First-principles data

Task: estimate the TASK result for P on In's site near the interface of Al2O3 on In-terminated InP(001) (0.4 Å into the InP from interface 1, the upper cation-terminated (001) face of InP against Al2O3, at a site bonded to 3 O + 2 P) (remark: one site in one model; a metastable level in HSE06; a charge may be bound only by the small cell; the same calculation in HSE06 missed its lab check).
Answer: +1/0 CTL relative to the InP VBM 0.56 eV and 0/-1 CTL relative to the InP VBM 1.47 eV

Q: What does r2SCAN+rVV10 give for the band of the bend of GeH bonded to Ge and two Si (2 modes per cell) at the reacting site after the step O-H* + SiMe3(NMe2) → O-SiMe3* + HNMe2 on Si<sub>0.5</sub>Ge<sub>0.5</sub>(100) with OH on the Si atom and H on the Ge atom of every dimer, alternating sides along the row (lateral cell size 1.2 nm²) (remark: not checked against measurements; one random arrangement of the alloy; the product may have lower forms)?
A: The surface-normal component of the infrared intensity per cell is 0.5 km/mol.

Task: estimate the binary-encounter-Bethe (BEB) theory on G0W0 levels//ωB97X-D3(BJ) result for gaseous Sc(NHMe)3 (name: tris(methylamido)scandium) (remark: not checked against measurements).
Answer: k<sub>ion</sub> (Maxwellian electrons, k<sub>BT</sub> = 2 eV) 1.1e-15 m³/s, k<sub>ion</sub> (Maxwellian electrons, k<sub>BT</sub> = 3 eV) 6.7e-15 m³/s, k<sub>ion</sub> (Maxwellian electrons, k<sub>BT</sub> = 5 eV) 3.6e-14 m³/s and k<sub>ion</sub> (Maxwellian electrons, k<sub>BT</sub> = 10 eV) 1.7e-13 m³/s

Task: estimate the rev-vdW-DF2 result for the reaction Ru(acac)2(CO)2* → Ru(acac)(CO)2* + acac* on Ru(10-15) precovered with 5.9 Si per nm² (1.69 nm² cell, acac: acetylacetonate) (remark: this method missed its lab check on clean surfaces' barriers; DFT didn't follow the whole path).
Answer: activation barrier relative to the adsorbed reactant 0.76 eV and E<sub>TS</sub> − E(gas-phase reactant) -1.11 eV

Task: estimate the r2SCAN on r2SCAN+rVV10 geometries result for a surface O atom (bonded to 2 Zn, and to Mo of the adsorbate; 0.1 Å above the adsorbate-free surface's top heavy atom; one of 2 alike) beside reacted MoO2Cl2 (split into ClMoO2 (on O and Zn) and Cl (on Zn)) on bare wurtzite ZnO(10-10) (coverage 0.75 per nm²) (remark: other products may be lower).
Answer: ground-state Bader charge of O -1.20 e, Bader atomic charge q(O) in the core-hole final state, hole charge counted -0.77 e and difference between the highest and lowest initial-state O 1s shifts of like atoms 0.32 eV

Task: estimate the PBEsol result for the band of the Si-O stretch of OH bonded to Hf and Si (mixed with the torsion of OH bonded to Si; 2 modes per cell) at the reacting site before the step Hf-O-H* + InMe3 → Hf-O-InMe2* + CH4 (earlier: HfCl4 binds at O-H and loses Cl as HCl, then H2O replaces the grafted group's Cl with OH, releasing HCl (three times)) on low-cristobalite SiO<sub>2</sub>(101) (single-silanol coverage: 4.9 nm⁻²) (lateral cell size 1.6 nm²) (remark: such values missed their lab check in r2SCAN+rVV10).
Answer: intensity-weighted harmonic frequency ΣI_iω_i/ΣI_i 845 cm^-1

Q: What does TASK give for an As vacancy near the interface of pseudomorphic In<sub>0.5</sub>Ga<sub>0.5</sub>As on InP(001) (0.8 Å from interface 1 on the In<sub>0.5</sub>Ga<sub>0.5</sub>As side, at a site with 1 Ga and 3 In nearest neighbours) (remark: one site in one model; not converged with the cell's size; the same calculation in HSE06 missed its lab check)?
A: The effective correlation energy U for defect charge q = -1 is 0.68 eV and the effective correlation energy U for defect charge q = -2 is 0.06 eV.

Task: estimate the HSE06 result for C on Ge's site next to a vacancy of Ge in diamond-cubic Ge (Fd-3m) (at the measured lattice, charge -1, spin 1/2, about Cs symmetry, nucleus: Ge with 4 Ge at 2.44 to 2.45 Å, 6.43 Å from the atom with the most spin) (remark: sensitive to the k-mesh; the isotropic part lacks core polarization).
Answer: smallest-magnitude principal value of the ⁷³Ge hyperfine tensor -1.50 MHz, germanium-73 hyperfine tensor eigenvalue with the middle absolute value -1.53 MHz and ⁷³Ge principal hyperfine coupling constant (largest in magnitude) -3.35 MHz

Q: What does B3LYP-D4/C-PCM give for the third intermediate in the aqueous cleavage of the W-O bond of WO2(OH)-OWO2OH (a cluster model of WO3) by H2O2 (keeping its O-O bond) (3 further explicit waters, etchant at 1 mol/L, a path on which the metal first binds the new group; at this point: with the bond whole and a new group other than water on the metal)?
A: The r(W–O_leaving) is 1.850 Å.

Task: estimate the r2SCAN ΔSCF on r2SCAN+rVV10 geometries result for an N atom (bonded to H and 2 C) of intact adsorbed imidazole on ZrO<sub>2</sub>(-111) (monoclinic, hydroxylated, bridging OH at 4.5 nm⁻²) (adsorbed at a surface density of 0.75 × 10¹⁴ per cm²) (remark: its lab check passed, but had no case like this).
Answer: BE(N 1s) relative to E<sub>vac</sub> of the surface prior to adsorption (single-line experimental calibration) 406.57 eV

Task: estimate the r2SCAN+rVV10 result for the band of the bend of OH bonded to two Hf (mixed with the Hf-O stretch of OH bonded to two Hf; the 5th highest in wavenumber of 5 such; 5 modes per cell) at the reacting site after the step O-H* + O-HfCl3* → (O)2HfCl2* + HCl (earlier: HfCl4 binds at O-H and loses Cl as HCl) on amorphous HfO<sub>2</sub> slab bearing 6.7 OH per square nanometer of surface (lateral cell size 1.2 nm²) (remark: one small patch, and a learned potential made the glass; the product may have lower forms).
Answer: contribution of the assigned motion to the band 75 %

Q: What does PBEsol at r2SCAN's lattice give for Ge on La's site next to N on O's site in hexagonal La2O3 (P-3m1) (charge 0, at a 4-fold site of O, C1 but nearly Cs symmetry, local vibrational mode: the highest of 2 found about its light atoms, mainly a stretch of Ge-N) (remark: its lab check passed, but had no case like this)?
A: The harmonic wavenumber ν̃ is 740 cm^-1.

Task: estimate the HSE06 result for a Si vacancy near the SiO<sub>2</sub>/4H-SiC(1-100) interface (1.0 Å from interface 1 inside the 4H-SiC, coordinated by 3 C and 1 O) (remark: one site in one model; the defect moves or rebonds away from this site; includes a wider rearrangement of the stack; not converged with the cell's size; this method missed its lab check).
Answer: effective correlation energy U for defect charge q = +2 0.86 eV

Task: estimate the RPBE//rev-vdW-DF2 result for H<sub>2</sub>O on the (110) surface of molybdenum precovered with 1.7 C<sub>6</sub>H<sub>6</sub> species per nm² (simulation cell of 1.75 nm² in the surface plane) (remark: the same calculation in rev-vdW-DF2 missed its lab check on clean surfaces).
Answer: adsorption energy, with more negative values meaning stronger binding -0.11 eV

Task: estimate the HSE06 on r2SCAN geometries result for an O atom (bonded to 3 In; 3.03 Å from the defect) at an O vacancy (charge 0; the missing O was bonded to 4 In; nearest metals In at 1.9 Å, In at 2.2 Å, In at 2.3 Å, In at 2.7 Å and In at 3.9 Å) in amorphous phase of In-Ga-Zn-O with 4:1:1 cation stoichiometry (remark: such values missed their lab check; a learned potential made the glass).
Answer: ¹⁷O quadrupole coupling C_Q (eQV_zz/h) 5.58 MHz

Task: estimate the PBEsol on rescaled r2SCAN geometries result for a free-standing 0.74 nm diameter [111] nanowire of Mo3Al (Pm-3n) (24 atoms per repeat, as Al6Mo18) (remark: functionals differ widely on its moments).
Answer: max. site magnetic moment 0.00 Bohr magnetons